Calculated properties

SevenNet-0 (machine-learned potential) run on Ta-Nb-V-Al compound TaNb3V4Al4 in Pmm2, no. 25 (remark: doubtful: it relaxed to a cell whose proportions differ from the given one's by over 8%) finished: bulk modulus B_0 = 142 GPa
SevenNet-0 (machine-learned potential) run on scandium gallium nitride (Sc3GaN) in Pm-3m, no. 221 finished: bulk modulus B_0 = 113 GPa
rigid-ion Morse (force field) run on BaSr3Ca2O6 in C2/m finished: bulk modulus B_0 = 80 GPa
DFT-PBEsol run on In7P2As2Sb3 in R3m, no. 160 finished: bulk modulus B_0 = 51 GPa